Computed values

RbHgAlF₆ (space group P312); hybrid DFT (HSE06); calculated minimum vertical band gap: 5.277 eV